Calculated properties

hybrid DFT (HSE06) predicts that the (010) surface of Ba2ZnSn (space group P21/m) (7.2 Å film) (remark: doubtful: the gap is so narrow that the bands may be crossed or inverted) has a computed smallest valence-to-conduction band gap at the same k-point of 0.152 eV.